Simulation summary

| compound | space group | case | theory | remark | enthalpy of formation [eV atom⁻¹] |
|---|---|---|---|---|---|
| Au8In3Bi | No. 187 | - | vdW-DF-C09 | - | 0.0 |
| ScPd5 | F-43m | - | PET-OMat-S (machine-learned potential) | - | -0.4 |
| LaCu3Sn2 | No. 191 | - | PBE | - | -0.2 |
| Mn2AuGe | No. 123 | - | LDA | doubtful: it includes the strain energy of another functional's geometry | 0.3 |
| Heusler LuCu2In | No. 225 | - | PBE | - | -0.3 |
| RuCoPdSi6 | No. 107 | - | PET-OMat-S (machine-learned potential) | - | -0.3 |
| MoRu2Al | No. 225 | - | PET-OMat-S (machine-learned potential) | - | -0.3 |
| Ge3Si | P-4m2 | - | PBE | - | 0.0 |
| Al3B3N5P | P3m1 | - | rev-vdW-DF2 | - | -0.4 |
| MgSiS3 | - | atomically thin sheet | rev-vdW-DF2 | - | -0.7 |
| Sc2InHf2N5 | No. 166 | - | r²SCAN | doubtful: it includes the strain energy of another functional's geometry | -1.7 |
| PtCo3Ge2Si2 | No. 38 | - | MACE-MPA-0 (machine-learned potential) | - | -0.3 |
| PbTiS3 | No. 38 | - | LDA | - | -1.1 |
| Zn3Hg3Se2Te4 | No. 156 | - | PET-MAD-S 1.6 (machine-learned potential) | - | -0.4 |
| KBa6Sc | No. 187 | - | PET-MAD-S 1.6 (machine-learned potential) | - | 0.3 |
| ordered AlAs0.5Sb0.5 | No. 115 | - | PBEsol | - | -0.2 |